Simulation summary

MACE-MPA-0 (machine-learned potential) run on MoIr2Co (I4/mmm), neutral Co-on-Mo antisite, 32-atom cell, from the pure elements finished: E_form = 1.01 eV
WC run on V5Co (#65), neutral carbon interstitial (C_i), 36-atom cell, Co-rich (remark: doubtful: it includes the strain energy of another functional's geometry) finished: E_form = -0.76 eV
PET-OMat-S (machine-learned potential) run on HfTi2Zn3 (P4/mmm), neutral Zn vacancy (next to 8 Ti and 6 Zn), 24-atom cell, from the pure elements finished: E_form = 1.74 eV
r²SCAN run on WRh5 (#38), neutral missing rhodium atom (v_Rh) (site 2 of 5), 36-atom cell, W-rich finished: E_form = 1.78 eV
BEEF-vdW run on La2Pd3InSn4 (#115), neutral antisite indium on the tin sublattice (In_Sn) (site 1 of 3), 30-atom cell, from the pure elements (remark: doubtful: it includes the strain energy of another functional's geometry) finished: E_form = 0.10 eV
r²SCAN run on Ti4VCrN6 (#12), neutral missing nitrogen atom (Va_N) (next to 1 Cr, 3 Ti and 2 V), 24-atom cell, from the pure elements finished: E_form = 2.49 eV
MACE-MPA-0+D3(BJ) (machine-learned potential) run on MgCdZn2O4 (R3m), neutral Cd vacancy, 32-atom cell, from the pure elements finished: E_form = 3.82 eV
rev-vdW-DF2 run on Si6CGe5 (#6), neutral missing germanium atom (v_Ge) (site 5 of 5), 24-atom cell, from the pure elements finished: E_form = 1.91 eV
GGA-PBEsol run on La2CuMn3Ge4 (#115), neutral antisite lanthanum on the manganese sublattice (La_Mn) (site 1 of 3), 30-atom cell, from the pure elements finished: E_form = 1.89 eV
r2SCAN+rVV10 run on In3GaAs3Sb (#160), neutral antisite indium on the antimony sublattice (In_Sb), 32-atom cell, from the pure elements (remark: doubtful) finished: E_form = 1.39 eV
MACE-MPA-0 (machine-learned potential) run on PbCd3S3Se (#8), neutral missing selenium atom (v_Se) (site 2 of 2), 32-atom cell, from the pure elements finished: E_form = 1.90 eV
GGA-PBEsol run on TlCdAsBr6 (P312), neutral Tl-on-Br antisite, 27-atom cell, from the pure elements finished: E_form = 1.85 eV
r2SCAN+rVV10 run on AgCuIn2Bi2 (#22), neutral missing silver atom (v_Ag), 36-atom cell, from the pure elements finished: E_form = 0.01 eV
GGA-PBEsol run on SrGa2Se2Te2 (Cccm), neutral Ga vacancy, 28-atom cell, from the pure elements finished: E_form = 2.86 eV
HSE run on Nb2WSe2Te4 (#156), neutral antisite tungsten on the tellurium sublattice (W_Te) (site 4 of 4), 36-atom cell, from the pure elements (remark: doubtful: it includes the strain energy of another functional's geometry) finished: E_form = 3.57 eV
SCAN+rVV10 run on Sr2Pt4Si3 (C2), neutral Pt-on-Si antisite (4-fold site), 36-atom cell, from the pure elements (remark: doubtful: it includes the strain energy of another functional's geometry) finished: E_form = 0.86 eV
SevenNet-l3i5 (machine-learned potential) run on TiNiSi4 (#12), neutral antisite nickel on the silicon sublattice (Ni_Si) (next to 3 Si and 4 Ti), 36-atom cell, from the pure elements finished: E_form = 0.16 eV
r2SCAN+SOC run on Mg3ZrCu4 (#166), neutral antisite zirconium on the magnesium sublattice (Zr_Mg) (14-fold site), 32-atom cell, from the pure elements (remark: doubtful: it includes the strain energy of another functional's geometry) finished: E_form = 0.11 eV
PET-MAD-S 1.6 (machine-learned potential) run on Hf2MoGa5 (#139), neutral antisite gallium on the molybdenum sublattice (Ga_Mo), 32-atom cell, from the pure elements finished: E_form = -0.60 eV
PET-MAD-S 1.6 (machine-learned potential) run on Pd9AuSn2 (P4/mmm), neutral Pd vacancy (site 1 of 4), 24-atom cell, from the pure elements finished: E_form = 1.33 eV
AM05 run on MgNi2In (P4/mmm), neutral Mg-on-Ni antisite, 32-atom cell, from the pure elements (remark: doubtful: it includes the strain energy of another functional's geometry) finished: E_form = 0.66 eV
OFR2 run on WPd12 (#204), neutral carbon interstitial (C_i), 26-atom cell, W-rich (remark: doubtful: it includes the strain energy of another functional's geometry) finished: E_form = 0.69 eV
MACE-MPA-0 (machine-learned potential) run on Ba2MgSbO6 (#225), neutral interstitial oxygen (O_i), 30-atom cell, from the pure elements (remark: doubtful) finished: E_form = 1.03 eV
r²SCAN run on InGa6P7 (#146), neutral missing phosphorus atom (v_P) (site 3 of 3), 28-atom cell, from the pure elements finished: E_form = 3.53 eV
PET-OMAD-S (machine-learned potential) run on Ga3Al3NAs5 (Pm), neutral Ga-on-Al antisite (next to 1 N), 24-atom cell, from the pure elements finished: E_form = 0.59 eV
HSE run on Pd3Ag (#65), neutral antisite silver on the palladium sublattice (Ag_Pd) (next to 2 Ag and 10 Pd), 32-atom cell, Ag-rich (remark: doubtful: it includes the strain energy of another functional's geometry) finished: E_form = -0.30 eV
r2SCAN+SOC run on ordered Mg0.2Hg0.8Te (#8), neutral missing tellurium atom (v_Te) (site 2 of 5), 30-atom cell, from the pure elements (remark: doubtful: it includes the strain energy of another functional's geometry) finished: E_form = 1.44 eV
HSE run on BaPdP (#187), neutral missing palladium atom (v_Pd), 24-atom cell, from the pure elements (remark: doubtful: it includes the strain energy of another functional's geometry) finished: E_form = 1.32 eV
r²SCAN run on LaY4 (R-3m), neutral La vacancy, 35-atom cell, Y-rich finished: E_form = 1.91 eV
vdW-DF2 run on Ru2Rh9Pt (#123), neutral missing rhodium atom (v_Rh) (site 4 of 4), 48-atom cell, from the pure elements (remark: doubtful: it includes the strain energy of another functional's geometry) finished: E_form = 0.12 eV
LDA run on Pd5BiAs (#123), neutral antisite arsenic on the bismuth sublattice (As_Bi), 28-atom cell, from the pure elements finished: E_form = 0.29 eV
HSE run on Sb2S3, neutral missing sulfur atom (v_S) (site 2 of 3) in a sheet, 30-atom cell, S-rich (remark: doubtful: it includes the strain energy of another functional's geometry) finished: E_form = 0.85 eV